| compound | space group | case | method | remark | result |
|---|---|---|---|---|---|
| (10-10)-oriented Mo₃V₂Nb₄ surface | P-3m1 | d_slab = 11.6 Å | PET-OMat-S (machine-learned potential) | - | surface energy γ 2.5 J/m^2 |
| Ba5Mg4Ga | P4/mmm | - | GGA-PBEsol | - | bulk elastic modulus 19 GPa |
| ThNI | P4/nmm | sheet, 2 layers | TASK | - | IP 6.2 eV |
| (11-20)-oriented ZnMn₂O₆ surface | P-31m | d_slab = 9.6 Å | vdW-DF-cx | - | total magnetic moment per atom 0.4 μ_B/atom |
| Al₃Co₂Ir | P4/mmm | - | HSE12 | - | density of states within about 0.4 eV of the Fermi energy 0.290 states/eV per atom; spin polarization near E_F -31.27 %; maximum local spin moment 1.235 μ_B |
| MnFe3Co | - | (010) film, about 8 Å thick (on the ordered crystal's own axes), with Ni for the outermost Mn | r²SCAN | - | total magnetic moment per atom 2.4 μ_B/atom |
| GaTlO₂ | Ima2 | Arᵢ×, 32-atom cell, chemical potentials of the pure elements | DFT-LDA | doubtful: it includes the strain energy of another functional's geometry | formation energy E_f 2.8 eV |
| PtZr₅ | Cmmm | - | PET-OMat-S (machine-learned potential) | - | formation enthalpy -0.3 eV per atom |
| Y8SnSb3Te4 | R-3m | Lu substituting for Y (next to 2 Sb, 1 Sn and 3 Te), 6.25% Lu | HSE | - | density of states within about 0.4 eV of the Fermi energy 0.283 states/eV per atom |
| HgTl₂GeTe₄ | I-42m | - | HSE | - | theoretical bandgap 0.7 eV |
| (11-20)-oriented CuKTe surface | P-6m2 | d_slab = 15.4 Å | DFT-LDA | - | IP 3.9 eV |
| Ni₂InBiO₆ | R3 | - | DFT-LDA | - | density of states within about 0.4 eV of the Fermi energy 0.466 states/eV per atom |
| Al₂AgCuS₃Te | P1 | - | r²SCAN | - | electron effective mass m* 0.24 m_e |
| (1 1 0)-oriented NiPt₅Co₄ surface | P4/mmm | d_slab = 7.5 Å | MACE-MPA-0 (machine-learned potential) | - | surface energy γ 2.1 J/m^2 |
| (1 0 1)-oriented Ga₂Ir₃Fe surface | P4/mmm | d_slab = 11.4 Å | mBEEF | - | total magnetic moment per atom 0.6 μ_B/atom |
| Ba3ZnHgP4 | Cm | - | HSE | doubtful: it includes the strain energy of another functional's geometry | excess enthalpy over a mechanical mixture of C2/m Ba₃Zn₂P₄ and C2/m Ba₃Hg₂P₄ 8.225 meV/atom |
| RuZrBa₂O₆ | Fm-3m | Vac_O×, 30 atoms/cell | GGA-PBEsol | - | density of states within about 0.4 eV of the Fermi energy 0.340 states/eV per atom; spin polarization near E_F -63.09 %; total magnetic moment per cell 6 μ_B; maximum local spin moment 1.301 μ_B |
| Sc4PTeS2 | Imma | - | GGA-PBEsol | - | density of states within about 0.4 eV of the Fermi energy 0.485 states/eV per atom |
| AlHgCoRh | F-43m | - | GGA-PBEsol | - | V/N 14 A^3/atom |
| Mg5Zn3O8 | Pm | - | GGA-PBEsol | - | theoretical bandgap 2.2 eV |
| NiLaAs₂ | P4/nmm | - | PET-OMat-S (machine-learned potential) | - | V/N 20 A^3/atom |
| AlIn₅As₂P₄ | P1 | - | HSE | - | V/N 26 A^3/atom |
| Zn₅S₂SeTe₂ | I-4m2 | Vac_S×, 30 atoms/cell | HSE | - | theoretical largest spacing between adjacent energy levels near the Fermi level 2.296 eV; theoretical highest occupied to lowest unoccupied eigenvalue gap 2.296 eV |
| Al₂CaO₄ | P2₁/m | Zr_Al (site 2 of 2), 1 in every 8 substituted | HSE | - | ΔE_sub 3.1 eV |